DFT results

r²SCAN gives a neutral vacant sodium site (site 2 of 2) in ordered NaTa0.5Nb0.5O3 (R3) (40 atoms/cell) (remark: doubtful) a total spin moment per cell of 0.000 Bohr magnetons and a largest atomic spin magnetic moment of 0.000 Bohr magnetons.
GGA-PBE gives an arsenic atom occupying a tellurium lattice site (site 2 of 2) in Ga2OSTe (Imm2) (sublattice concentration 1/6) a total spin moment per cell of 1 Bohr magnetons and a largest atomic spin magnetic moment of 0.286 Bohr magnetons.
r²SCAN gives S substituting for Cl in rock-salt LiCl (Fm-3m) (1 in 27) a total spin moment per cell of 1 Bohr magnetons and a largest atomic spin magnetic moment of 0.466 Bohr magnetons.
PBE+D3 gives a neutral vacant lanthanum site (site 2 of 2) in AuLa4LiO8 (Cmmm) (28 atoms/cell) a total spin moment per cell of 2.998 Bohr magnetons and a largest atomic spin magnetic moment of 0.469 Bohr magnetons.
GGA-PBEsol gives a neutral Br vacancy in rock-salt NaBr (Fm-3m) (32-atom cell) a total spin moment per cell of 0.998 Bohr magnetons and a largest atomic spin magnetic moment of 0.011 Bohr magnetons.
rSCAN gives a neutral vacant tin site in KPSn (P63mc) (24 atoms/cell) (remark: doubtful: the moment doesn't fit the electron count, so bands are partly filled on this k-mesh) a total spin moment per cell of 1.051 Bohr magnetons and a largest atomic spin magnetic moment of 0.126 Bohr magnetons.
GGA-PBE gives a neutral vacant titanium site (4-fold site) in AlNi2PTi2 (R3m) (24 atoms/cell) (remark: doubtful) a total spin moment per cell of 0.371 Bohr magnetons and a largest atomic spin magnetic moment of 0.046 Bohr magnetons.
DFT-LDA gives Te substituting for Br in Li4Cl3Br (Cmmm) (1 in 4) (remark: doubtful) a total spin moment per cell of 0.333 Bohr magnetons and a largest atomic spin magnetic moment of 0.193 Bohr magnetons.
GGA-PBEsol gives In substituting for Ge in Ge3Si3N8 (P-6) (1 in 6) (remark: doubtful: the moment doesn't fit the electron count, so bands are partly filled on this k-mesh) a total spin moment per cell of 0.668 Bohr magnetons and a largest atomic spin magnetic moment of 0.194 Bohr magnetons.
GGA-PBEsol predicts that P substituting for S (site 1 of 2) in LiHS (Pmc21) (1 in 8) has a total spin moment per cell of 1 Bohr magnetons and a largest atomic spin magnetic moment of 0.284 Bohr magnetons.
HSE predicts that Mn substituting for Mo (site 1 of 2) in MoN (P63/mmc) (under -0.8% of biaxial strain in the (0001) plane, 1 in 16) has a total spin moment per cell of 3.925 Bohr magnetons and a largest atomic spin magnetic moment of 3.704 Bohr magnetons.
PBE+D3(BJ) gives a neutral vacant indium site (next to 1 In and 3 S) in ordered InSe0.5S0.5 (P-6m2) (32 atoms/cell) (remark: doubtful: the moment doesn't fit the electron count, so bands are partly filled on this k-mesh) a total spin moment per cell of 0.583 Bohr magnetons and a largest atomic spin magnetic moment of 0.047 Bohr magnetons.